Computed values

We ran RPBE//rev-vdW-DF2 on the reaction H2* → 2 H* on Ni/Si-terminated NiSi(111) precovered with 5.2 H per nm² (in-plane cell area 1.16 nm²) (remark: the layer rearranges into a higher form than its reference, and a lower one may exist; the search may have missed a lower arrangement of the layer; it binds differently on the clean surface) and found that its change in apparent activation energy relative to the clean surface, both measured from the gas phase is 0.45 eV.
When m-ZrO2 (space group P21/c) with substitutional Gd at 6.25% and Ga at 6.25% of cation sites plus charge-compensating vacancies at 3.12% of O sites (zero external stress, random alloy modelled by one Zr28Gd2Ga2O62 SQS) is calculated with r2SCAN+rVV10 (remark: not checked against measurements), the Hill-averaged bulk modulus is 169 GPa and the arithmetic mean of the Voigt and Reuss shear moduli is 78 GPa.